DFT results

KCuPu2Te4 (potassium copper plutonium telluride) (Cmcm) | r²SCAN+rVV10 | hole effective mass along c 0.68 mₑ | a-axis hole effective mass 1.0 mₑ | b-axis hole mass mh,b 1.2 mₑ